{"compound": "the reaction Al(N(CH3)2)2Cl* → Al(N(CH3)2)Cl* + N(CH3)2* on Al/Ni-terminated NiAl(110)", "method": "optB88-vdW//rev-vdW-DF2", "remark": "this method puts whole depositions too far uphill", "reaction energy with each species adsorbed separately [eV]": 0.65}
{"compound": "Ru(Me-amd)(CO) adsorbed on Ru(0001) precovered with 9.8 O per nm²", "system": "1.02 nm² cell, Me-amd: N,N'-dimethylacetamidinate", "method": "optB88-vdW//rev-vdW-DF2", "remark": "the same calculation in rev-vdW-DF2 missed its lab check on clean surfaces; it binds differently on the clean surface", "adsorption energy penalty vs. the clean surface (positive = weaker binding) [eV]": 1.32}
{"compound": "Si-I", "system": "F-O pair (F_i–O_i), charge +1, atom: Si with 1 O at 1.61 Å, 1 F at 1.72 Å and 2 Si at 2.30 Å, 1.6 Å from the defect", "method": "PBEsol ΔSCF on r2SCAN geometries", "remark": "such values missed their lab check; one k-point can split like atoms by about 0.3 eV; the frozen core may make Si's shifts 10 to 20% too large", "ΔEB(Si 2p) relative to the perfect crystal [eV]": 2.03}
{"compound": "α-Al2O3", "space_group": "R-3c", "system": "Rh on Al's site, neutral, 1e20 defects/cm³, averaged over directions", "method": "PBEsol (partly with r2SCAN force constants) + T-matrix and Boltzmann transport", "remark": "the same calculation in r2SCAN missed its lab check", "κph at T = 200 K [W/m·K]": 48.8, "κph at T = 400 K [W/m·K]": 21.5, "κph at T = 600 K [W/m·K]": 14.4}
{"compound": "bare monoclinic HfO2(001)", "system": "ordered monolayer of the phosphonic acid C4H11O3P (R-PO(OH)2 → RPO3H* + H*, R = butyl, H* on a surface anion)", "method": "r2SCAN+rVV10 on rev-vdW-DF2 geometries", "remark": "this kind of calculation missed its lab check; at one density or more, includes a rearrangement of the surface; at one density or more, protons moved, so the layer isn't quite the equation's product", "packing density with the lower energy per molecule (2.53 vs. 3.79) [molecules/nm²]": 2.53}
{"compound": "amorphous In-Ga-Zn oxide (In:Ga:Zn = 1:2:1)", "system": "Zn atom (bonded to 4 O; to 5 O without the defect; 3.36 Å from the defect) at interstitial H (charge -1; as H on metal; nearest metals Ga at 1.6 Å, Ga at 2.4 Å, Ga at 2.7 Å, Ga at 2.8 Å and Zn at 3.4 Å)", "method": "HSE06 on r2SCAN geometries", "remark": "such values missed their lab check; a learned potential made the glass; usually not the lowest form at this charge", "C_Q (e²qQ/h) of ⁶⁷Zn [MHz]": -28.9}
{"compound": "an interstitial H2 molecule in amorphous InGaZnO4 (cooled at 3 K/ps)", "system": "mean over sites beside voids", "method": "DD-PBE0 + transition-state theory with r2SCAN prefactors", "remark": "a learned potential made the glass; not checked against measurements", "log10(Γ/s⁻¹) for H2 site-to-site hopping via the lowest barrier, q = 0, T = 100 °C": 0.0, "log10(Γ/s⁻¹) for H2 site-to-site hopping via the lowest barrier, q = 0, T = 250 °C": 3.5, "log10(Γ/s⁻¹) for H2 site-to-site hopping via the lowest barrier, q = 0, T = 400 °C": 5.5}
{"compound": "gas-phase dissociative electron attachment e⁻ + GeH2Me2 → GeH2Me + CH3⁻", "method": "B2GP-PLYP-D3(BJ)//ωB97X-D3(BJ)", "remark": "not checked against measurements", "thermodynamic threshold (T = 0 K) [eV]": 3.38}
{"compound": "NiAs-type CuSn", "system": "r2SCAN-optimized geometry", "method": "LAK + Boltzmann transport with a constant relaxation time", "remark": "the same calculation in r2SCAN missed its lab check on Hall coefficients for a constant mean free path", "ordinary RH at 295 K (H ∥ a, low-field limit, negative if electron-like) [×10⁻¹⁰ m³/C]": 0.016, "initial slope dρ_H/dB of the ordinary Hall resistivity at 295 K for B ∥ c (negative if electron-like) [×10⁻¹⁰ m³/C]": -0.392, "orientationally averaged weak-field ordinary Hall coefficient at 295 K [×10⁻¹⁰ m³/C]": -0.120}
{"compound": "gas-phase dissociative ionization e⁻ + ZnHPh → ZnH⁺ + Ph + 2 e⁻", "method": "PBE0-D3(BJ)//ωB97X-D3(BJ)", "remark": "not checked against measurements", "thermodynamic threshold (T = 0 K) [eV]": 11.30}
{"compound": "gaseous AlH2F", "system": "name: fluorodihydridoaluminium", "method": "ωB97M-V//ωB97X-D3(BJ)", "first vertical ionization energy [eV]": 11.64, "ionization energy (adiabatic) [eV]": 11.03}
{"compound": "complex formed by Ga(CH3)3 and SiH3N(CH3)2 in the gas phase before they exchange ligands to produce Ga(N(CH3)2)(CH3)2 and SiH3CH3", "system": "singlet state", "method": "PBE0-D3(BJ)//ωB97X-D3(BJ)", "remark": "not checked against measurements", "enthalpy relative to the separated reactants at 298 K [kJ/mol]": -64.0}
{"compound": "polar o-HfO2 with 12.5% of the cations replaced by Lu and 3.12% of the O sites left vacant as compensation", "system": "fully relaxed, one Hf28Lu4O62 special quasirandom structure (SQS), single-domain, x_1 along the long axis and x_3 along P, with P referenced to fluorite", "method": "HSE06", "remark": "not checked against measurements", "piezoelectric strain coefficient d33 [pm/V]": -0.5, "piezoelectric strain coefficient d31 [pm/V]": 0.5, "piezoelectric strain coefficient d32 [pm/V]": -2.4, "piezoelectric strain coefficient d15 [pm/V]": 2.2, "piezoelectric strain coefficient d24 [pm/V]": 7.4, "effective piezoelectric coefficient d33,f of a clamped film along c [pm/V]": -1.14}
{"compound": "β-Si3N4", "space_group": "P63/m", "system": "P-O pair (P_Si–O_i), charge -1, Cs symmetry, local vibrational mode: the 2nd highest of 2 found about its light atoms, mostly of atoms other than the defect's P and O, in a phonon gap", "method": "r2SCAN", "proportion of the vibrational mode's kinetic energy carried by an N neighbour 1.69 Å away from the P of the defect (greater share of 2 such neighbours)": 0.30, "fraction of the mode's kinetic energy on an N atom 1.69 Å from the defect's P (smaller fraction of 2 such atoms)": 0.25, "mode kinetic energy fraction on N at 1.67 Å from the defect's P": 0.10, "mode kinetic energy fraction on the defect P": 0.06}
{"compound": "gas-phase reaction Se(NMe2)2 + H2O → Se(NMe2)(OH) + HNMe2", "method": "CCSD(T)//PBE0-D3(BJ)", "remark": "not checked against measurements", "enthalpy of reaction at 298 K [kJ/mol]": 32.4}
{"compound": "amorphous indium-gallium oxide (2:1 In:Ga)", "system": "In atom (with a share of the trapped electrons; neighbours O at 2.10, 2.15, 2.25 and 2.27 Å; nearest metal Ga at 2.60 Å; 4.53 Å from the defect) at interstitial H (charge -1; as a hydroxyl; nearest metals Ga at 2.4 Å, In at 2.7 Å, In at 2.8 Å, In at 2.8 Å and In at 3.2 Å)", "method": "LAK on r2SCAN geometries", "remark": "such values missed their lab check, which had only other elements; a learned potential made the glass; it may ionize in a larger cell; metals trap two of the electrons, and in HSE06 such forms are almost never as stable as charge +1", "¹¹⁵In NMR quadrupolar coupling parameter C_Q [MHz]": -323, "quadrupolar asymmetry parameter ηQ": 0.83}